Calculated properties

Formula  System  Method  Remark  Core-level W 4f7/2 binding energy (from the Fermi level, calibrated to one measured line) [eV]  Core-level W 4f7/2 binding-energy shift (relative to the substrate's own line) [eV]
adsorbate-free W (110) facet  surface W atom (bonded to 10 W, and to 2 O of the adsorbate; 0.1 Å above the adsorbate-free surface's top heavy atom) beside reacted H2O2 (split into 2 × OH (on W)), adsorbate coverage of 0.88 per nm²  RPBE ΔSCF on r²SCAN+rVV10 geometries  its lab check passed, but had no case like this; other products may be lower  31.54  0.15